First-principles data

Ni3Co3Al2 in P-6m2 (on the lattice of Ir3Co3Al2) was studied in DFT (r2SCAN), where its total magnetic moment per atom equals 0.67 μB/atom.